formula; symmetry; theory; remark; formation energy referenced to the P-31m phases of Sn2TeS6 and Sn2TeSe6 [meV/atom]
S2Se4Sn2Te; C2, No. 5; MS0; doubtful: it includes the strain energy of another functional's geometry; 3.607